Calculated properties

* surface-hydroxylated m-ZrO2(-111) (4.5 OH_br/nm²), N atom (in C6H18N3Zr; bonded to 2 C and Zr, and to Zr of the surface; one of 2 alike) of the adsorbed product of the step O-H* + Zr(NMe2)4 → O-Zr(NMe2)3* + HNMe2, coverage 0.75 per nm²: r²SCAN ΔSCF on r²SCAN+rVV10 geometries (remark: its lab check passed, but had no case like this; the product may have lower forms) N 1s binding energy (referenced to the vacuum level of the adsorbate-free surface, calibrated to one measured line) 402.61 eV
* 2H-MoS2:V (P63/mmc, [V] = 3.7×10²⁰ cm⁻³, 2% of Mo sites), bulk layered crystal, periodic array of neutral dopants, at the undoped r2SCAN+rVV10 lattice, no spin-orbit coupling: r²SCAN on r²SCAN+rVV10 geometries (remark: not checked against measurements) Fermi level position below the valence band maximum of the undoped host at the same hole concentration with a jellium background 0.240 eV
* reaction Ti(C2H5)CpCl2* → Ti(C2H4)CpCl2* + H* on Al-terminated Al3Ti(110): optB88-vdW//rev-vdW-DF2 (remark: the same calculation in rev-vdW-DF2 missed its lab check; a bond is so stretched that an adsorbate may be little more than its pieces; the barrier may be too low, as DFT didn't follow the whole path; the barrier may be far too high, as the path may not begin at the reactant's lowest pose) forward activation barrier from the adsorbed reactant 0.87 eV
* non-crystalline In-Zn oxide of metal composition In:Zn = 2:1, O atom (neighbours Zn at 1.96 Å (which has 4 O), In at 2.12 Å (4 O), In at 2.19 Å (6 O), In at 2.56 Å (6 O); 2.78 Å from the defect) at an O vacancy holding one H (charge +1; as H on metal; the missing O was bonded to 3 In; nearest metals In at 1.8 Å, In at 2.1 Å, In at 3.5 Å, In at 3.6 Å and In at 3.6 Å): r²SCAN (remark: such values missed their lab check; a learned potential made the glass; includes a lasting rearrangement of the glass) ¹⁷O C_Q -2.90 MHz, EFG asymmetry parameter η 0.21
* HF adsorbed on Ru(0001) with an F precoverage of 9.8 nm⁻², 1.02 nm² cell: r²SCAN+rVV10//rev-vdW-DF2 (remark: the same calculation in rev-vdW-DF2 missed its lab check on clean surfaces; an adsorbed state may be short-lived) adsorption energy E_ads (negative = bound) -0.92 eV
* clean β-Mo2N(001) surface, etch step HCl(g) → Cl (on 1 Mo) + H (on 1 N) (HCl splitting its H-Cl bond, starting over Mo and N), 1.44 nm² cell: r²SCAN+rVV10 (remark: not checked against measurements; no saddle was found; r2SCAN+rVV10's magnetism here may be an artefact; the surface is metastable, as it has a lower form) forward activation energy, relative to the initial state (IS) 0.00 eV
* gas-phase ligand-exchange reaction Zn(C2H5)2 + Al(CH3)3 → Zn(C2H5)(CH3) + Al(C2H5)(CH3)2: ωB97M-V on a saddle from the learned potential OrbMol-v2 (remark: not checked against measurements; DFT didn't confirm this saddle) relative electronic energy ΔE of the singlet TS (separated reactants as zero) -51.6 kJ mol⁻¹
* gaseous CrO2I2, name: diiododioxochromium: ωB97M-V//ωB97X-D3(BJ) (remark: spin-contaminated) iodine 5p content of the orbital vacated by vertical electron removal 97 %, root-mean-square radius of the orbital emptied on vertical ionisation 2.5 Å
* clean a-InGaZnO4 slab, C atom (in C2H6Ga; bonded to 3 H and Ga; C-Ga 1.97 Å) of reacted GaMe3 (split into C2H6Ga (on O) and CH3 (on Ga)), coverage 0.86 per nm²: HSE06 ΔSCF on r²SCAN+rVV10 geometries (remark: its lab check passed, but had no case like this; one small patch, and a learned potential made the glass; other products may be lower) C 1s binding energy (referenced to the vacuum level of the adsorbate-free surface, calibrated to one measured line) 290.01 eV
* amorphous In-Ga-Zn oxide (In:Ga:Zn = 4:1:1), O atom (bonded to 3 In and 1 Ga at 1.85 to 2.35 Å), defect-free, quenched sample 3: r²SCAN with semicore states (remark: such values missed their lab check; a learned potential made the glass) ¹⁷O C_Q 3.61 MHz
* bare (110) face of tungsten, reaction Mo(CO)6 → Mo(CO)5* + CO* at a full inhibitor layer of trichloro(propyl)silane (bound by Si(nPr)Cl3 → SiC3H7* + 3 Cl*; 1.3 per nm²), less one molecule per cell,, 1.48 nm² cell, gas at 10 Pa: transition-state theory on rev-vdW-DF2//r²SCAN+rVV10 (remark: not checked against measurements; from a constrained structure, not a true saddle; with estimated vibrations) log10 k_r (reverse reaction, k_r in s⁻¹) at 250 °C 12.6, decadic logarithm of the reaction probability per incident molecule at 250 °C 0.0
* 2H-molybdenum ditelluride (P6_3/mmc), chlorine interstitial defect (Cl_i): r²SCAN+rVV10 nearest-neighbour Cl–Te distance, charge state +1 2.32 Å, nearest-neighbour Cl–Te distance, charge state -1 2.90 Å